Q: What does PBEsol give for La$_{2}$SeO (No. 123)?
A: The transverse speed of sound in a polycrystal is 2.662 km/s and the elastic Debye temperature is 311.9 K.

Task: estimate the PET-MAD-S 1.6 (machine-learned potential) result for ordered Ga$_{0.2}$Sc$_{0.4}$Al$_{0.4}$N (No. 5).
Answer: transverse speed of sound in a polycrystal 4.396 km/s and elastic Debye temperature 637.1 K

Q: What does PBEsol give for ordered Li$_{2}$Te$_{0.5}$Se$_{0.5}$S$_{2}$ (No. 12)?
A: The transverse speed of sound in a polycrystal is 2.192 km/s and the elastic Debye temperature is 276.6 K.

Q: What does PET-MAD-S 1.6 (machine-learned potential) give for Tl3In5S4 (P3m1)?
A: The transverse speed of sound in a polycrystal is 1.433 km/s and the elastic Debye temperature is 158.0 K.

Task: estimate the PBEsol result for ordered In$_{0.75}$Ga$_{0.125}$Al$_{0.125}$P (No. 160).
Answer: transverse speed of sound in a polycrystal 2.803 km/s and elastic Debye temperature 322.3 K

Task: estimate the PBEsol result for CoGe$_{4}$ (No. 68).
Answer: transverse speed of sound in a polycrystal 2.807 km/s and elastic Debye temperature 369.3 K

Task: estimate the PET-OMat-S (machine-learned potential) result for ordered RbLiTe$_{0.25}$Se$_{0.75}$ (No. 107).
Answer: transverse speed of sound in a polycrystal 1.869 km/s and elastic Debye temperature 201.3 K

Task: estimate the PET-OMAD-S (machine-learned potential) result for Pt$_{4}$InSn$_{7}$ (No. 215).
Answer: transverse speed of sound in a polycrystal 1.241 km/s and elastic Debye temperature 149.2 K

Q: What does PBEsol give for Al$_{2}$Si$_{2}$S$_{3}$O$_{3}$ (No. 1)?
A: The transverse speed of sound in a polycrystal is 4.316 km/s and the elastic Debye temperature is 588.9 K.

Task: estimate the PET-OMAD-S (machine-learned potential) result for Ca$_{4}$H$_{5}$F$_{3}$ (No. 215).
Answer: transverse speed of sound in a polycrystal 3.707 km/s and elastic Debye temperature 523.0 K

Q: What does Stillinger-Weber (force field) give for Cd3Hg3Se2Te3S (Cm)?
A: The transverse speed of sound in a polycrystal is 1.728 km/s and the elastic Debye temperature is 184.9 K.

Task: estimate the EAM (force field) result for W$_{3}$Pt$_{6}$Co$_{2}$Cu (No. 65).
Answer: transverse speed of sound in a polycrystal 1.652 km/s and elastic Debye temperature 227.0 K

Task: estimate the PBEsol result for MnZnSn$_{2}$O$_{6}$ (No. 146).
Answer: transverse speed of sound in a polycrystal 2.542 km/s and elastic Debye temperature 376.5 K

Task: estimate the EAM (force field) result for Ta2AlCo5 (C222).
Answer: transverse speed of sound in a polycrystal 2.147 km/s and elastic Debye temperature 306.8 K

Task: estimate the PBEsol result for Zn$_{2}$GeSeS$_{3}$ (No. 8).
Answer: transverse speed of sound in a polycrystal 2.465 km/s and elastic Debye temperature 293.5 K

Q: What does HSE06 give for ordered Mg$_{0.5}$Zn$_{0.5}$S$_{0.75}$Te$_{0.25}$ (No. 38)?
A: The transverse speed of sound in a polycrystal is 2.572 km/s and the elastic Debye temperature is 299.0 K.

Task: estimate the SevenNet-0 (machine-learned potential) result for MgCd$_{5}$S$_{4}$TeSe (No. 8).
Answer: transverse speed of sound in a polycrystal 1.759 km/s and elastic Debye temperature 194.5 K

Task: estimate the B3LYP+SOC result for ordered Mg$_{0.5}$Hg$_{0.5}$Te$_{0.75}$Se$_{0.25}$ (No. 42).
Answer: transverse speed of sound in a polycrystal 1.659 km/s and elastic Debye temperature 170.4 K

Task: estimate the PBEsol result for ordered Mg$_{0.25}$Cd$_{0.75}$Se$_{0.5}$Te$_{0.5}$ (No. 35).
Answer: transverse speed of sound in a polycrystal 1.631 km/s and elastic Debye temperature 174.5 K

Task: estimate the PET-OMAD-S (machine-learned potential) result for NiRh$_{3}$Si$_{8}$ (No. 221).
Answer: transverse speed of sound in a polycrystal 2.755 km/s and elastic Debye temperature 380.6 K

Task: estimate the MACE-MPA-0 (machine-learned potential) result for Cu$_{2}$HgSnTeSe$_{3}$ (No. 8).
Answer: transverse speed of sound in a polycrystal 1.595 km/s and elastic Debye temperature 177.9 K

Q: What does PBEsol give for Zr$_{2}$Ti$_{2}$PbGa (No. 107)?
A: The transverse speed of sound in a polycrystal is 2.527 km/s and the elastic Debye temperature is 311.8 K.

Q: What does PET-OMat-S (machine-learned potential) give for ordered Mg$_{0.5}$Hg$_{0.5}$SnAs$_{2}$ (No. 82)?
A: The transverse speed of sound in a polycrystal is 1.980 km/s and the elastic Debye temperature is 213.6 K.

Q: What does MACE-MPA-0 (machine-learned potential) give for Fe3MoAl2 (P3m1)?
A: The transverse speed of sound in a polycrystal is 2.968 km/s and the elastic Debye temperature is 423.1 K.

Q: What does r2SCAN give for Ti$_{3}$N$_{4}$ (titanium(IV) nitride) (No. 12)?
A: The transverse speed of sound in a polycrystal is 5.633 km/s and the elastic Debye temperature is 844.9 K.

Task: estimate the PBEsol result for LiAg2In3O6 (C2/m).
Answer: transverse speed of sound in a polycrystal 2.118 km/s and elastic Debye temperature 292.9 K

Task: estimate the r2SCAN result for LaTi$_{2}$Mn$_{3}$ (No. 123) (remark: doubtful).
Answer: transverse speed of sound in a polycrystal 2.430 km/s and elastic Debye temperature 301.2 K

Task: estimate the PBEsol result for LiC2S2 (C2/m).
Answer: transverse speed of sound in a polycrystal 1.968 km/s and elastic Debye temperature 251.1 K

Task: estimate the PBEsol result for Mn$_{2}$AlSi$_{2}$ (No. 164) (remark: not the ground state).
Answer: transverse speed of sound in a polycrystal 3.125 km/s and elastic Debye temperature 440.9 K

Task: estimate the PBEsol result for Sr$_{2}$Ag$_{2}$CoO$_{2}$S$_{2}$ (No. 139).
Answer: transverse speed of sound in a polycrystal 2.443 km/s and elastic Debye temperature 320.4 K

Q: What does MACE-MPA-0 (machine-learned potential) give for Mn$_{2}$NiPt$_{9}$ (No. 164)?
A: The transverse speed of sound in a polycrystal is 2.172 km/s and the elastic Debye temperature is 294.4 K.

Q: What does PET-MAD-S 1.6 (machine-learned potential) give for LiHg$_{2}$TlSeS$_{3}$ (No. 8)?
A: The transverse speed of sound in a polycrystal is 1.518 km/s and the elastic Debye temperature is 171.8 K.